Calculated properties

[r²SCAN] amorphous InGaZnO4 (a-InGaZnO4), O vacancy (charge +1; the missing O was bonded to 1 In, 1 Ga and 1 Zn; nearest metals Zn at 1.9 Å, Ga at 2.0 Å, In at 2.6 Å, Ga at 2.6 Å and In at 2.9 Å) (remark: not checked against measurements; a learned potential made the glass; it may ionize in a larger cell; this form is never the stable one in HSE06): standard deviation of the whole ESR pattern from In, Ga and H hyperfine splittings = 84.2 mT, standard deviation of the whole ESR pattern from In, Ga and H hyperfine splittings (without the nucleus that adds most) = 25.0 mT, participation ratio of the spin (as a share of a cell of about 170 atoms) = 0.041
[ωB97M(2) with measured sublimation enthalpies] reaction MoCl5(gas) + 5/2 CH3CH(CH3)OH(gas) ⟶ Mo(solid) + 5/2 CH3C(CH3)O(gas) + 5 HCl(gas) (remark: the same calculation in ωB97M-V missed its lab check): reaction enthalpy at 298 K = 0.87 eV
[r²SCAN+rVV10] freestanding rutile-type TiO2 (P42/mnm) nanosheet with (001) faces and a thickness of 10 cation layers, 4 × (NH in place of O) per 84 Å² on each face, 2×2 supercell (remark: not checked against measurements; sensitive to the arrangement of H): magnitude of the difference between its faces' vacuum levels = 0.02 eV, change in ionisation energy from the bare film (from the bulk band edge, mean of both faces) = -0.33 eV
[optB88-vdW//rev-vdW-DF2] reaction Rh(acac)(CO)* → Rh(CO)* + acac* on Al/Rh-terminated RhAl(110), acac: acetylacetonate (remark: the same calculation in rev-vdW-DF2 missed its lab check): activation barrier from the adsorbed reactant = 0.58 eV
[RPBE//r²SCAN+rVV10] rearranged form of α-cristobalite SiO2(101) with NH2, after replacing 4.9 NH2 per nm² by Cl, reaction NH2(surface) + 1/2 Cl2(g) → Cl(surface) + 1/2 N2(g) + H2(g), A = 1.63 nm² per surface cell (remark: not checked against measurements; the surface is metastable, as it has a lower form): mean reaction energy (from zero up to this coverage) = -0.42 eV
[r²SCAN+rVV10] amorphous Al2O3 with a surface OH density of 7.2 nm⁻², C atom (bonded to H, O and 2 C) of intact adsorbed AlMe2(OiPr), adsorbate coverage of 0.90 per nm² (remark: one small patch, and a learned potential made the glass; the surface is metastable, as it has a lower form; a bond of the surface opens): bond length C-H = 1.09 Å, bond length C-O = 1.46 Å, bond length C-C = 1.52 Å, height above the adsorbate-free surface's top heavy atom = 1.0 Å
[r²SCAN+rVV10] OH-terminated amorphous HfO2 (6.7 OH nm⁻²), (cyclopentadienyl)tris(dimethylamido)hafnium adsorbed on a full inhibitor layer of ethanethiol (bound by EtSH + OH* → C2H5S* + H2O; 3.3 per nm²), slab cell with a surface area of 1.19 nm² (remark: not checked against measurements; one patch of a glass that a learned potential made): molecular adsorption energy (negative if bound) = -0.89 eV
[r²SCAN+rVV10] adsorbed W2 cluster on fully passivated Si(100)-(2×1) with one Si–OH and one Si–H bond per dimer and every OH on the same side of the dimer row, energetically lowest form found, including reactive binding to the surface (remark: this method missed its lab check; an atom lies within the surface; it reacts with the surface, and a lower structure may well be missing): binding energy per atom against isolated adatoms (positive if bound) = 0.61 eV, energy per atom relative to the bulk metal = 3.38 eV, binding energy per atom against free atoms (positive if bound) = 4.97 eV
[HSE06 on r²SCAN+rVV10 geometries] polar orthorhombic (Pca21) ZrO2 with Ce on 12.5% of the cation sites, with the dopants clustered on neighbouring sites, stress-free, Zr28Ce4O64 cell, uniform polarization reversal with the polar and spacer layers swapping roles (remark: not checked against measurements): switching barrier = 22.3 meV per formula unit
[r²SCAN] amorphous In-Zn mixed oxide with a molar In-to-Zn ratio of 1:5, O atom (bonded to 4 Zn at 1.97 to 2.02 Å), pristine structure from quench run 2 (remark: such values missed their lab check; a learned potential made the glass): quadrupole coupling C_Q of ¹⁷O = 2.92 MHz, field-gradient asymmetry η = 0.69
[optB88-vdW//rev-vdW-DF2] reaction CO* → C* + O* on Ni-terminated δ-Ni2Si(100) (axes b < a < c) (remark: not checked against measurements): reaction energy (each species adsorbed separately) = 1.38 eV
[r²SCAN] silicon dangling bond with three oxygen back bonds near the interface between SiO2 and Si(001) (model 2), 2.6 Å into the amorphous SiO2 from interface 1, total charge 0, reaction: among the atoms of Si• + HCl, a step that breaks H-Cl and Si-H and forms Si-H and Si-Cl (remark: one path at one site in one model; not checked against measurements): reaction energy (final less initial state) = 0.51 eV